Computed values

Within r²SCAN, a Si dangling bond (backed by three Si) with added H near the interface of HfSiO4 on Si(001) (0.7 Å into the Si from interface 1, the upper (001) face of Si against HfSiO4) (remark: one site in one model; a lower structure may be missing; the same calculation in HSE06 missed its lab check) is found to have an energy released on trapping interstitial hydrogen from 7.9 Å inside the silicon (positive if bound, Fermi energy at the silicon valence band top) of 2.16 eV, a binding energy with respect to the hydrogen interstitial 7.9 Å deep in the silicon (positive when bound) for a Fermi level in the middle of the silicon band gap of 2.54 eV and an energy gained on trapping H from an interstitial site 7.9 Å deep in the Si with EF at the bottom of the Si conduction band of 2.42 eV.